Calculated properties

[r²SCAN on HSE06 geometries] monoclinic zirconium(IV) oxide [P2_1/c, No. 14], point defect H_i, charge 0, spin 1/2, about C1 symmetry, nucleus: Zr with 7 O at 2.05 to 2.30 Å, 5.71 Å from the atom with the most spin (remark: not checked against measurements; this charge is never the stable one): quadrupolar coupling constant of ⁹¹Zr = -24.9 MHz